Calculated properties

hybrid DFT (HSE06) gives Ag1 Pd2 Zn1 [P4/mmm] an average volume per atom of 15.2 Å³ per atom.

MACE-MPA-0 (machine-learned potential) predicts that Sc4GaC2Sb [P-6m2] (remark: without LO-TO splitting) has a highest optical phonon frequency at Γ of 442 cm⁻¹.

DFT (PBEsol) predicts that TlYTe2 [R3m] (on the lattice of TlBiTe2) has a lowest q = 0 optical phonon frequency ν_opt (minus sign if imaginary) of 45.10 cm⁻¹.

DFT (PBEsol) gives HfTiCu [I4mm] (remark: without LO-TO splitting) a highest optical phonon frequency at Γ of 246 cm⁻¹.